First-principles data

the aqueous oxidation of the Si-Si bond of Si(SiH3)2(OH)-SiH3 (a cluster model of silicon) by H2O2, 1 further explicit water, etchant at 1 mol/L, multistep oxidation by DLPNO-CCSD(T)/CBS//B3LYP-D4 plus ωB97M-V/SMD solvation (remark: this method missed its lab check) -> ΔG‡ at 25 °C (maximum rise in G from the reactants or any prior minimum) 127.2 kJ mol⁻¹, per-bond log10 TST rate (rate in s⁻¹) for 1 M etchant at T = 25 °C -9.5
clean Ru(0001) surface, C atom (in C9H9O3Ru; bonded to O and Ru; one of 3 alike) of the adsorbed product of the step Ru(dmbd)(CO)3 → C9H9O3Ru* + H* (Ru(dmbd)(CO)3 dissociates at a C-H bond of one of the diene's methyls; dmbd = 2,3-dimethylbutadiene), adsorbed at an areal density of 0.99/nm² by r2SCAN+rVV10 (remark: the product may have lower forms) -> internuclear distance of the carbon-oxygen bond 1.14 Å, internuclear distance of the carbon-ruthenium bond 1.90 Å, height z (z = 0 at the top heavy atom of the adsorbate-free surface) 4.6 Å
ligand-transfer intermediate in the gas-phase reaction Ti(CH<sub>3</sub>)Cl<sub>3</sub> + Al(CH<sub>3</sub>)<sub>3</sub> → Ti(CH<sub>3</sub>)<sub>2</sub>Cl<sub>2</sub> + Al(CH<sub>3</sub>)<sub>2</sub>Cl, in the singlet state, with the new bonds and those yet to be cleaved by r2SCAN-D4//ωB97X-D3(BJ) (remark: not checked against measurements) -> enthalpy minus the summed enthalpies of the isolated reactants, all at 298 K -27.2 kJ mol⁻¹
hydrogenated amorphous carbon (a-C:H, 36 at.% H, C<sub>96</sub>H<sub>54</sub> cell), one triplet O2 molecule, bottleneck of one simulation box, all-C ring of size 17, nearest atom of the unperturbed glass 1.63 Å from the center, minimum guest–host separation r(O···H) = 1.96 Å by PBE0-D3(BJ) on r2SCAN+rVV10 geometries (remark: not checked against measurements; the glass is a bond-switching model; the search can miss sites where the gas takes an electron or reacts; a lower path may be missing) -> gas permeation barrier, taken as the maximum insertion energy along the easiest path through the glass with respect to the free gas 1.68 eV, activation energy for diffusion, from the most stable site to the top of the easiest path through the glass 1.75 eV
Pca2₁ HfO<sub>2</sub> with 3.12% Ca on cation sites, compensated by vacancies on 1.56% of O sites, epitaxially strained to the (111) plane of the polar phase at +2% biaxial strain, in its own lowest-energy orientation, single Hf<sub>31</sub>CaO<sub>63</sub> SQS by r2SCAN+rVV10 -> average Bader charge per Ca atom 1.58 e, average Bader charge per Hf atom 2.73 e, average Bader charge per O atom -1.37 e
As + Cd system (two neutral atoms in free space), head-on impact, CM-frame energies, lowest electronic state obtained by scalar-relativistic r2SCAN (remark: not checked against measurements) -> classical turning point at 1000 eV 0.645 Å, classical turning point at 3000 eV 0.4622 Å
gaseous Ti(NCO)(OMe)3, name: (isocyanato)trimethoxotitanium by ωB97X-D3(BJ) -> distance between the titanium and nitrogen atoms 1.933 Å, r(Ti-O) (center to ligand) 1.774 Å, bond angle ∠(N–Ti–O) 110 degrees, O–Ti–O angle 109 degrees
Pca2₁ HfO<sub>2</sub> with 3.12% Mg on cation sites, compensated by vacancies on 1.56% of O sites, zero pressure, single Hf<sub>31</sub>MgO<sub>63</sub> SQS realization, uniform (no nucleation or domain walls) switching through the tetragonal phase by DFT (r2SCAN) (remark: the same calculation in r2SCAN+rVV10 missed its lab check; real films switch at far lower fields) -> homogeneous-switching coercive field from the path's steepest slope, forward 18.4 MV/cm, intrinsic coercive field from the maximum slope of the switching path, backward 14.0 MV/cm